Task: estimate the r2SCAN+rVV10 result for the band of the bend of OH bonded to Si (mixed with the bend of CH bonded to two C and Ru; 2 modes per cell) at the reacting site after the step O-H* + Ru(EtCp)(dmpd) → O-Ru(EtCp)* + Hdmpd (dmpd = 2,4-dimethylpentadienyl) on hydroxylated α-cristobalite SiO₂(101) (single silanols, 4.9 OH/nm²) (1.6 nm² surface cell) (remark: such values missed their lab check in r2SCAN+rVV10; the product may have lower forms).
Answer: harmonic band position averaged over modes with intensities as weights 1059 1/cm

Task: estimate the DFT (PBEsol) result for the band of the Si-H stretch of SiH bonded to three Si (5 modes per cell) at the reacting site before the step Si-H* + MoO2Cl2 → Si-MoO2Cl* + HCl on H–Si(110) (one Si–H bond per surface Si) (1.3 nm² surface cell).
Answer: harmonic band position averaged over modes with intensities as weights 2083 1/cm

Task: estimate the RPBE at r2SCAN's lattice result for the P_Si-P_Si associate in β-Si₃N₄ (charge 0, Cs symmetry, local vibrational mode: the 2nd highest of 4, mostly of atoms other than the defect's P, in a phonon gap) (remark: its lab check passed, but had no case like this).
Answer: ω_harm 833 1/cm

Q: What does rev-vdW-DF2 give for the band of the bend of OH bonded to two Al (mixed with the symmetric N-C stretch of CH3 bonded to N; rock of CH3 bonded to N; the higher in wavenumber of 2 such; 2 modes per cell) at the reacting site after the step O-H* + SiMe2(NMe2)2 → O-SiMe2(NMe2)* + HNMe2 on hydroxylated α-Al₂O₃(0001) with a bridging OH density of 15.3 nm⁻² (1.4 nm² surface cell) (remark: such values missed their lab check in r2SCAN+rVV10; the product may have lower forms)?
A: The harmonic band position averaged over modes with intensities as weights is 989 1/cm.

Q: What does DFT (r2SCAN) give for Zr on Hf's site next to interstitial N in monoclinic HfO2 (space group P21/c) (charge -1, at a 3-fold site of O, C1 symmetry, local vibrational mode: the only one, mainly a stretch of O-N) (remark: its lab check passed, but had no case like this)?
A: The ω_harm is 877 1/cm, the harmonic frequency ω with nitrogen-15 substituted for the defect's nitrogen-14 atom is 863 1/cm and the harmonic vibrational frequency with ¹⁸O substituted for ¹⁶O at an O site 1.50 Å from the defect N atom is 854 1/cm.